According to optB88-vdW, SrAlGeH(11$\bar{2}$0) (P3m1) (8.5 Å film) has an ionization energy of 4.10 eV.